Calculated properties

TaRuCoIn (P4mm) | PET-OMat-S (machine-learned potential) | volume: 15.7 Å³ per atom